| Compound | Space group | System | Functional | Remark | Result |
|---|---|---|---|---|---|
| HfZrO$_4$ | Pc, no. 7 | hydrogen in an interstitial position neighboring tungsten substituting for hafnium, polar orthorhombic phase, Hf and Zr in alternate (001) planes, charge +1, spin 1, about C1 symmetry, nucleus: O with 1 W at 2.07 Å, 2 Zr at 2.14 to 2.26 Å and 1 Hf at 2.24 Å, 2.07 Å from the atom with the most spin | DD-PBE0 on HSE06 geometries | - | ¹⁷O hyperfine coupling (A$_{xx}$ + A$_{yy}$ + A$_{zz}$)/3 0.21 MHz; axial component of the ¹⁷O hyperfine tensor, (A∥ − A$_{iso}$)/2 2.79 MHz; ¹⁷O quadrupolar coupling constant C$_Q$ -2.49 MHz; Voronoi spin population of the atom 0.066 electrons |
| alpha-quartz SiO$_2$ | P3$_2$21, no. 154 | oxygen self-interstitial neighboring hafnium substituting for silicon, charge +2, spin 1, about C1 symmetry, nucleus: O with 2 Si at 1.57 to 1.64 Å, 3.14 Å from the atom with the most spin | PBEsol on HSE06 geometries | - | ¹⁷O hyperfine coupling (A$_{xx}$ + A$_{yy}$ + A$_{zz}$)/3 -3.21 MHz; axial component of the ¹⁷O hyperfine tensor, (A∥ − A$_{iso}$)/2 -1.31 MHz; ¹⁷O quadrupolar coupling constant C$_Q$ -5.02 MHz; Voronoi spin population of the atom 0.013 electrons |
| polar orthorhombic HfO$_2$ | Pca2$_1$, no. 29 | scandium substituting for hafnium neighboring fluorine substituting for oxygen, charge +1, spin 1/2, on the O site with 3 Hf at a mean 2.10 Å, about C1 symmetry, nucleus: O with 3 Hf at 2.03 to 2.23 Å, 2.56 Å from the atom with the most spin | PBEsol on HSE06 geometries | a lower, rearranged state exists; the electron may be partly the host's own | ¹⁷O hyperfine coupling (A$_{xx}$ + A$_{yy}$ + A$_{zz}$)/3 -10.0 MHz; axial component of the ¹⁷O hyperfine tensor, (A∥ − A$_{iso}$)/2 -22.2 MHz; ¹⁷O quadrupolar coupling constant C$_Q$ 1.92 MHz; Voronoi spin population of the atom 0.142 electrons |
| rutile SnO$_2$ | - | manganese substituting for tin, charge 0, spin 3/2, about D2h symmetry, nucleus: O with 3 Sn at 2.05 to 2.07 Å, 3.8 Å from the atom with the most spin, mean of 4 alike | HSE06 | - | ¹⁷O hyperfine coupling (A$_{xx}$ + A$_{yy}$ + A$_{zz}$)/3 -1.24 MHz; axial component of the ¹⁷O hyperfine tensor, (A∥ − A$_{iso}$)/2 -0.29 MHz; ¹⁷O quadrupolar coupling constant C$_Q$ 6.57 MHz; asymmetry of the EFG tensor 0.14; Voronoi spin population of the atom 0.004 electrons; N$_p$↑ − N$_p$↓ in the atom's PAW sphere 0.003 electrons |
| α-Al$_2$O$_3$ | R-3c, no. 167 | iridium substituting for aluminum, charge +3, spin 3/2, about C3 symmetry, nucleus: O with 4 Al at 1.84 to 2.03 Å, 3.49 Å from the atom with the most spin, mean of 3 alike | HSE06 | - | ¹⁷O hyperfine coupling (A$_{xx}$ + A$_{yy}$ + A$_{zz}$)/3 -1.39 MHz; axial component of the ¹⁷O hyperfine tensor, (A∥ − A$_{iso}$)/2 -1.43 MHz; ¹⁷O quadrupolar coupling constant C$_Q$ 2.07 MHz; asymmetry of the EFG tensor 0.60; Voronoi spin population of the atom 0.020 electrons; atomic s spin population ρ$_s$ (PAW sphere) 0.001 electrons |
| MgO | Fm-3m | Sc on Mg's site next to a vacancy of Mg, charge +2, spin 3/2, about C2v symmetry, nucleus: O with 6 Mg at 2.09 to 2.13 Å, 5.12 Å from the atom with the most spin, mean of 2 alike | DD-PBE0 on HSE06 geometries | - | ¹⁷O hyperfine coupling (A$_{xx}$ + A$_{yy}$ + A$_{zz}$)/3 -0.74 MHz; axial component of the ¹⁷O hyperfine tensor, (A∥ − A$_{iso}$)/2 -1.51 MHz; ¹⁷O quadrupolar coupling constant C$_Q$ -0.72 MHz; Voronoi spin population of the atom 0.024 electrons |
| β-Ga$_2$O$_3$ | C2/m, no. 12 | zinc substituting for gallium neighboring carbon substituting for oxygen, charge 0, spin 1/2, on the Ga site with 4 O at a mean 1.84 Å and the O site with 3 Ga at a mean 1.87 Å, about C1 symmetry, nucleus: O with 1 C at 1.46 Å and 2 Ga at 2.00 Å, 1.46 Å from the atom with the most spin | r2SCAN on HSE06 geometries | in a test radical the isotropic part was over 25% off the all-electron value | ¹⁷O hyperfine coupling (A$_{xx}$ + A$_{yy}$ + A$_{zz}$)/3 -19.0 MHz; axial component of the ¹⁷O hyperfine tensor, (A∥ − A$_{iso}$)/2 -9.98 MHz |
| tetragonal SrTiO$_3$ | - | cadmium substituting for titanium, charge -1, spin 1/2, about C1 symmetry, nucleus: O with 2 Ti at 2.02 to 2.09 Å, 1 O at 2.24 Å and 2 Sr at 2.64 to 2.80 Å, with the most spin | PBEsol on HSE06 geometries | this charge is never the stable one; some of the distortion may be the host's own | ¹⁷O hyperfine coupling (A$_{xx}$ + A$_{yy}$ + A$_{zz}$)/3 -33.8 MHz; axial component of the ¹⁷O hyperfine tensor, (A∥ − A$_{iso}$)/2 -61.4 MHz; ¹⁷O quadrupolar coupling constant C$_Q$ -5.72 MHz; Voronoi spin population of the atom 0.405 electrons |
| tetragonal GeO$_2$ | - | germanium-site vacancy neighboring silicon substituting for germanium, charge -2, spin 1, about C1 symmetry, nucleus: O with 1 Si at 1.80 Å and 2 Ge at 1.90 to 1.96 Å, 6.33 Å from the atom with the most spin | r2SCAN on HSE06 geometries | in a test radical the isotropic part was over 25% off the all-electron value | ¹⁷O hyperfine coupling (A$_{xx}$ + A$_{yy}$ + A$_{zz}$)/3 -15.9 MHz; axial component of the ¹⁷O hyperfine tensor, (A∥ − A$_{iso}$)/2 -11.6 MHz |
| hexagonal La$_2$O$_3$ | - | zinc substituting for lanthanum, charge +2, spin 3/2, about C3v symmetry, nucleus: O with 5 La at 2.69 to 2.77 Å and 3 O at 2.95 to 3.08 Å, with the most spin, mean of 3 alike | DD-PBE0 on HSE06 geometries | a lower, rearranged state exists; the ground state is unsure | ¹⁷O hyperfine coupling (A$_{xx}$ + A$_{yy}$ + A$_{zz}$)/3 -12.7 MHz; axial component of the ¹⁷O hyperfine tensor, (A∥ − A$_{iso}$)/2 -41.5 MHz; ¹⁷O quadrupolar coupling constant C$_Q$ -15.8 MHz; Voronoi spin population of the atom 0.877 electrons |
| monoclinic ZrO$_2$ | P2$_1$/c, no. 14 | oxygen-site vacancy neighboring lanthanum substituting for zirconium, charge 0, spin 1/2, on the O site with 3 Zr at a mean 2.09 Å, about C1 symmetry, nucleus: O with 4 Zr at 2.09 to 2.28 Å, 2.09 Å from the atom with the most spin | DD-PBE0 on HSE06 geometries | - | ¹⁷O hyperfine coupling (A$_{xx}$ + A$_{yy}$ + A$_{zz}$)/3 -6.56 MHz; axial component of the ¹⁷O hyperfine tensor, (A∥ − A$_{iso}$)/2 -1.51 MHz; ¹⁷O quadrupolar coupling constant C$_Q$ -0.78 MHz; Voronoi spin population of the atom 0.010 electrons |
| bixbyite In$_2$O$_3$ | - | fluorine in an interstitial position neighboring zinc substituting for indium, charge -1, spin 1/2, on the In site with 6 O at a mean 2.18 Å, about C1 symmetry, nucleus: O with 1 Zn at 2.01 Å and 2 In at 2.20 to 2.27 Å, with the most spin | r2SCAN on HSE06 geometries | in a test radical the isotropic part was over 25% off the all-electron value | ¹⁷O hyperfine coupling (A$_{xx}$ + A$_{yy}$ + A$_{zz}$)/3 -103 MHz; axial component of the ¹⁷O hyperfine tensor, (A∥ − A$_{iso}$)/2 -122 MHz |
| cubic Y$_2$O$_3$ | Ia-3, no. 206 | germanium substituting for yttrium neighboring calcium substituting for yttrium, charge +2, spin 1, on the Y site with 6 O at a mean 2.28 Å and the Y site with 6 O at a mean 2.28 Å, about C1 symmetry, nucleus: O with 4 Y at 2.20 to 2.36 Å, 2.76 Å from the atom with the most spin | PBEsol on HSE06 geometries | - | ¹⁷O hyperfine coupling (A$_{xx}$ + A$_{yy}$ + A$_{zz}$)/3 -5.29 MHz; axial component of the ¹⁷O hyperfine tensor, (A∥ − A$_{iso}$)/2 -9.33 MHz; ¹⁷O quadrupolar coupling constant C$_Q$ 1.35 MHz; Voronoi spin population of the atom 0.121 electrons |
| rutile TiO2 | P42/mnm | Ni on Ti's site, charge +1, spin 1/2, about C1 symmetry, nucleus: O with 1 Ni at 1.85 Å and 2 Ti at 2.19 to 2.24 Å, with the most spin | HSE06 | this charge is never the stable one; the ground state is unsure | ¹⁷O hyperfine coupling (A$_{xx}$ + A$_{yy}$ + A$_{zz}$)/3 -55.7 MHz; axial component of the ¹⁷O hyperfine tensor, (A∥ − A$_{iso}$)/2 -132 MHz; ¹⁷O quadrupolar coupling constant C$_Q$ -12.2 MHz; asymmetry of the EFG tensor 0.78; Voronoi spin population of the atom 0.913 electrons; atomic s spin population ρ$_s$ (PAW sphere) 0.013 electrons |
| InGaZnO$_4$ | P2/m, no. 10 | tungsten substituting for indium neighboring nitrogen substituting for oxygen, Ga and Zn ordered in rows, charge +1, spin 1/2, on the In site with 6 O at a mean 2.19 Å and the O site with 1 Ga and 3 In at a mean 2.15 Å, about Cs symmetry, nucleus: O with 1 W at 2.02 Å, 1 Zn at 2.04 Å and 2 In at 2.22 to 2.23 Å, 2.02 Å from the atom with the most spin, mean of 2 alike | r2SCAN on HSE06 geometries | sensitive to the k-mesh; in a test radical the isotropic part was over 25% off the all-electron value | ¹⁷O hyperfine coupling (A$_{xx}$ + A$_{yy}$ + A$_{zz}$)/3 -9.54 MHz; axial component of the ¹⁷O hyperfine tensor, (A∥ − A$_{iso}$)/2 -3.75 MHz |
| ZrSiO$_4$ | I4$_1$/amd, no. 141 | phosphorus substituting for silicon, charge -2, spin 1/2, about C1 symmetry, nucleus: O with 2 Zr at 1.92 to 2.02 Å, 2.67 Å from the atom with the most spin | r2SCAN on HSE06 geometries | this charge is never the stable one; in a test radical the isotropic part was over 25% off the all-electron value | ¹⁷O hyperfine coupling (A$_{xx}$ + A$_{yy}$ + A$_{zz}$)/3 -28.2 MHz; axial component of the ¹⁷O hyperfine tensor, (A∥ − A$_{iso}$)/2 -2.21 MHz |
| ZnO | - | sulfur substituting for oxygen neighboring lithium substituting for zinc, charge 0, spin 1/2, about Cs symmetry, nucleus: O with 4 Zn at 1.95 to 1.99 Å, 3.34 Å from the atom with the most spin, mean of 2 alike | HSE06 | this charge is never the stable one | ¹⁷O hyperfine coupling (A$_{xx}$ + A$_{yy}$ + A$_{zz}$)/3 -6.11 MHz; axial component of the ¹⁷O hyperfine tensor, (A∥ − A$_{iso}$)/2 -6.54 MHz; ¹⁷O quadrupolar coupling constant C$_Q$ -0.68 MHz; asymmetry of the EFG tensor 0.35; Voronoi spin population of the atom 0.037 electrons; atomic s spin population ρ$_s$ (PAW sphere) 0.001 electrons |
| HfSiO4 | I41/amd | Fe on Hf's site, charge -2, spin 2, about D2d symmetry, nucleus: O with 1 Si at 1.60 Å, 1 Hf at 2.15 Å and 1 Fe at 2.16 Å, 2.16 Å from the atom with the most spin, mean of 4 alike | HSE06 | - | ¹⁷O hyperfine coupling (A$_{xx}$ + A$_{yy}$ + A$_{zz}$)/3 -10.9 MHz; axial component of the ¹⁷O hyperfine tensor, (A∥ − A$_{iso}$)/2 -1.49 MHz; Voronoi spin population of the atom 0.025 electrons; atomic s spin population ρ$_s$ (PAW sphere) 0.005 electrons; N$_p$↑ − N$_p$↓ in the atom's PAW sphere 0.014 electrons |
| sinoite (Si$_2$N$_2$O) | - | boron substituting for silicon neighboring aluminum substituting for silicon, charge +1, spin 3/2, about C1 symmetry, nucleus: O with 2 Si at 1.60 to 1.64 Å, 4.62 Å from the atom with the most spin | r2SCAN on HSE06 geometries | in a test radical the isotropic part was over 25% off the all-electron value | ¹⁷O hyperfine coupling (A$_{xx}$ + A$_{yy}$ + A$_{zz}$)/3 -3.92 MHz; axial component of the ¹⁷O hyperfine tensor, (A∥ − A$_{iso}$)/2 -2.03 MHz |